DFT results

Cs4AuHCl2 [P2/m] was studied in r2SCAN+rVV10, where its closest Cs–H contact distance equals 3.35 Å, its closest Cs–Cl contact distance equals 3.39 Å and its closest Cs–Au contact distance equals 3.49 Å. Within r2SCAN meta-GGA, CaLaCuS3 [Pnma] is found to have a closest Cu–S contact distance of 2.31 Å, a closest La–S contact distance of 2.87 Å and a closest Ca–S contact distance of 2.90 Å. Within r2SCAN+rVV10, Pb4O2(SO4)(OH)2 [P-1] is found to have a closest H–O contact distance of 0.97 Å, a closest S–O contact distance of 1.48 Å and a closest Pb–O contact distance of 2.25 Å. Within r2SCAN meta-GGA, Hf2Ti4In3 [C2/m] is found to have a nearest-neighbour spacing d(Ti–Ti) of 2.89 Å, a closest Ti–In contact distance of 2.93 Å and a closest Hf–In contact distance of 2.97 Å. CuMg6ZnO8 [P4/mmm] was studied in r2SCAN+U, where its closest Cu–O contact distance equals 2.05 Å, its closest Mg–O contact distance equals 2.06 Å and its closest Zn–O contact distance equals 2.12 Å. Within r2SCAN meta-GGA, Ca2Ag4Zn5 [Fmmm] is found to have a closest Ag–Zn contact distance of 2.63 Å, a nearest-neighbour spacing d(Zn–Zn) of 2.67 Å and a closest Ca–Ag contact distance of 3.09 Å. Within r2SCAN meta-GGA, Ta3Mo13 [Amm2] is found to have a nearest-neighbour spacing d(Mo–Mo) of 2.71 Å and a closest Ta–Mo contact distance of 2.74 Å. Within r2SCAN meta-GGA, La2Ir4Ga3Ge [P-4m2] is found to have a closest Ir–Ga contact distance of 2.50 Å, a closest Ir–Ge contact distance of 2.51 Å and a closest La–Ir contact distance of 3.25 Å. Within r2SCAN meta-GGA, CaAgTi(PO4)3 [R3c] is found to have a closest P–O contact distance of 1.51 Å, a closest Ti–O contact distance of 1.91 Å, a closest Ag–O contact distance of 2.06 Å and a closest Ca–O contact distance of 2.36 Å. Ag4(SO4)Te [P213] was studied in r2SCAN meta-GGA, where its closest S–O contact distance equals 1.47 Å, its closest Ag–O contact distance equals 2.39 Å and its closest Ag–Te contact distance equals 2.78 Å. Within r2SCAN+rVV10, Tl3TcBr7 [Cm] is found to have a closest Tc–Br contact distance of 2.51 Å and a closest Tl–Br contact distance of 2.90 Å. YFeW2O8 [P-1] was studied in r2SCAN+U, where its closest W–O contact distance equals 1.78 Å, its closest Fe–O contact distance equals 1.97 Å and its closest Y–O contact distance equals 2.17 Å. Ca2MgAu2 [P4/mbm] was studied in r2SCAN meta-GGA, where its nearest-neighbour spacing d(Au–Au) equals 2.93 Å, its closest Ca–Au contact distance equals 2.99 Å and its closest Mg–Au contact distance equals 2.99 Å. Within r2SCAN meta-GGA, LaCo2Cu [R3m] is found to have a nearest-neighbour spacing d(Co–Co) of 2.36 Å, a closest Co–Cu contact distance of 2.43 Å and a closest La–Co contact distance of 2.91 Å. Within r2SCAN+rVV10, La3BiNTe [P21/m] is found to have a closest La–N contact distance of 2.24 Å, a closest La–Te contact distance of 3.19 Å and a closest La–Bi contact distance of 3.21 Å. RuCuZnGa [Pmmm] was studied in r2SCAN meta-GGA, where its closest Cu–Zn contact distance equals 2.55 Å and its closest Ru–Ga contact distance equals 2.55 Å. CsSiTe3 [Cc] was studied in r2SCAN+rVV10, where its closest Si–Te contact distance equals 2.44 Å and its closest Cs–Te contact distance equals 3.84 Å. Pd2Cu7 [P-31m] was studied in r2SCAN meta-GGA, where its nearest-neighbour spacing d(Cu–Cu) equals 2.50 Å and its nearest-neighbour spacing d(Pd–Pd) equals 2.61 Å. Mg3Zn2 [P42/mnm] was studied in r2SCAN meta-GGA, where its nearest-neighbour spacing d(Zn–Zn) equals 2.55 Å and its closest Mg–Zn contact distance equals 2.73 Å. GaSnBr5 [Cc] was studied in r2SCAN+rVV10, where its closest Ga–Br contact distance equals 2.31 Å and its closest Sn–Br contact distance equals 2.56 Å. Within r2SCAN meta-GGA, BaAl2Si2O8 [C2/c] is found to have a closest Si–O contact distance of 1.61 Å, a closest Al–O contact distance of 1.73 Å and a closest Ba–O contact distance of 2.65 Å. Within r2SCAN+rVV10, K2SnBr6 [P4/mnc] is found to have a closest Sn–Br contact distance of 2.61 Å and a closest K–Br contact distance of 3.41 Å. C12H12N2O8S [P-1] was studied in r2SCAN+rVV10, where its closest H–O contact distance equals 1.02 Å, its closest H–N contact distance equals 1.05 Å, its closest C–H contact distance equals 1.08 Å, its closest C–O contact distance equals 1.22 Å, its nearest-neighbour spacing d(C–C) equals 1.38 Å and its closest O–S contact distance equals 1.46 Å. Within r2SCAN meta-GGA, Sc3Co2Ga [P4/mmm] is found to have a closest Sc–Co contact distance of 2.70 Å and a closest Sc–Ga contact distance of 2.89 Å.